Simulation summary

TiO2:Mg (rutile, 1 Mg_Ti + 1 V_O in 8 f.u.) (lowest-energy configuration found, (110) film under +2% biaxial strain, space group P1, ideal rutile axes with a ≤ b, single domain, constant strain, 0 K) was studied in DFT (PBEsol) (remark: the same calculation in r2SCAN+rVV10 missed its lab check; for one orientation of the dopants; the cell is polar, so this may be a frozen ferroelectric's response; r2SCAN+rVV10 missed a lab check of how strain shifts anatase's soft mode; undoped rutile TiO2 comes out much too soft), where its out-of-plane ΔP at 1 MV/cm (softer polarity) equals 4.42 μC/cm2 and its energy density ∫E dP on charging to 1 MV/cm in the softer of the two out-of-plane directions equals 2.20 J/cm³.
Within DFT (PBEsol), TiO2:Sc (rutile, 2 Sc_Ti + 1 V_O in 8 f.u.) ((101) layer lattice-matched by strain to MoO2, lowest in energy of the arrangements tried, space group P1, parent rutile cell axes, single domain under constant strain at 0 K) (remark: the same calculation in r2SCAN+rVV10 missed its lab check; r2SCAN+rVV10 missed a lab check of how strain shifts anatase's soft mode; undoped rutile TiO2 comes out much too soft) is found to have an out-of-plane ΔP at 1 MV/cm (softer polarity) of 3.42 μC/cm2 and an energy density ∫E dP on charging to 1 MV/cm in the softer of the two out-of-plane directions of 1.71 J/cm³.
Within r2SCAN+rVV10 with PBEsol's Born charges and ε∞, SrTiO3 (perovskite, 4 f.u. cell, 1 La in place of Sr, 1 Al in place of Ti) (lowest arrangement found, (111) film at -2% biaxial strain, space group P1, pseudocubic axes a ≤ b ≤ c, single domain at 0 K and fixed strain) (remark: this method missed its lab check; for one orientation of the dopants; the cell is polar, so this may be a frozen ferroelectric's response; r2SCAN+rVV10 missed a lab check of how strain shifts anatase's soft mode; omits the quantum motion that keeps real SrTiO3 non-polar) is found to have an out-of-plane ΔP at 1 MV/cm (softer polarity) of 6.28 μC/cm2 and an energy density ∫E dP on charging to 1 MV/cm in the softer of the two out-of-plane directions of 3.13 J/cm³.
Hf-alloyed SrTiO3 perovskite with 1 Hf on the Ti sublattice per 4 formula units ((111) film at -2% biaxial strain, space group P1, pseudocubic axes a ≤ b ≤ c, single domain at 0 K and fixed strain) was studied in DFT (PBEsol) (remark: the same calculation in r2SCAN+rVV10 missed its lab check; for one orientation of the dopants; seems to include a switch that may be irreversible; the cell is polar, so this may be a frozen ferroelectric's response; r2SCAN+rVV10 missed a lab check of how strain shifts anatase's soft mode; omits the quantum motion that keeps real SrTiO3 non-polar), where its out-of-plane ΔP at 1 MV/cm (softer polarity) equals 17.19 μC/cm2 and its energy density ∫E dP on charging to 1 MV/cm in the softer of the two out-of-plane directions equals 5.82 J/cm³.